First-principles data

Task: estimate the r²SCAN result for Ta on Zr's site in rock-salt ZrN (space group Fm-3m) (remark: not checked against measurements).
Answer: diagonal component of the isotropic elastic dipole tensor, P11 = P22 = P33 (positive for lattice expansion) -5.5 eV